DFT results

Crystal; System; Method; Remark; Result
α-cristobalite SiO₂(101) with 4.9 Si–H per nm²; one impact of a neutral 25 eV Ar atom, incident along the normal, aimed at a point 0.1 Å from the highest Si atom, on a line that passes 0.68 Å from H 1.3 Å above the top and 0.10 Å from Si at the top, slab at 0 K, depths below the host's highest atom, negative above it; r2SCAN molecular dynamics; one trajectory, not a mean; "projectile depth at 1.2 fs -4.16 Å; projectile depth at 7.1 fs -3.51 Å; projectile depth at 13 fs -2.87 Å; projectile depth at 19.7 fs -2.18 Å; projectile depth at 26.2 fs -1.57 Å; projectile depth at 31.6 fs -1.20 Å"
hydrogen-terminated silicon (100) in the 2×1 reconstruction (one H at each end of every dimer); one impact of a neutral 50 eV Ar atom, incident at 55° from the normal, on a line that passes 1.74 Å from H 1.4 Å above the top and 0.54 Å from H 1.4 Å above the top, slab at 0 K, depths below the host's highest atom, negative above it; r2SCAN molecular dynamics; one trajectory, not a mean; projectile depth at 175.2 fs -4.09 Å
rearranged form of amorphous Si3N4 with NH2 and NH; one impact of a neutral 50 eV Ar atom, incident along the normal, on a line that passes 1.32 Å from N 3.1 Å below the top and 1.86 Å from N 2.8 Å below the top, slab at 0 K, depths below the host's highest atom, negative above it; r2SCAN molecular dynamics; "the slab is thin for this impact; one trajectory, not a mean; a learned potential made the glass"; "projectile depth at 25.9 fs 2.64 Å; projectile depth at 32.7 fs 2.87 Å; projectile depth at 60.8 fs 2.50 Å; projectile depth at 107.5 fs 1.57 Å; projectile depth at 176.9 fs -0.02 Å; projectile depth at 219.8 fs -1.12 Å"
pristine (100) facet of TiN; one impact of a neutral 5 eV Cl atom, incident along the normal, on a line that passes 1.08 Å from N at the top and 1.12 Å from Ti 0.2 Å below the top, slab at 0 K, depths below the host's highest atom, negative above it; r2SCAN molecular dynamics; one trajectory, not a mean; "projectile depth at 91.7 fs -2.63 Å; projectile depth at 107.9 fs -3.09 Å; projectile depth at 128.3 fs -3.54 Å; projectile depth at 150.7 fs -3.91 Å; projectile depth at 173.1 fs -4.18 Å"